GGA-PBE predicts that the (100) face of La1 Sb1 Te1 (space group P4/nmm) (6.5 Å film) has a work function φ of 4.31 eV.
r²SCAN+rVV10 gives the (110) face of Ge2 Hf1 Si2 Ti1 (space group F222) (8.6 Å film) a density of electronic states g(E) within roughly 0.2 eV on either side of the Fermi level of 0.533 states/eV per atom.